DFT results

a fit to the RPA's screening (on r²SCAN's bands) run on Rb2Te2 (Pbam) finished: screening wavenumber = 1.13 Å⁻¹
a fit to the RPA's screening (on r²SCAN's bands) run on magnesium silicon arsenide (MgSiAs2) (Pna21) finished: screening wavenumber = 1.16 Å⁻¹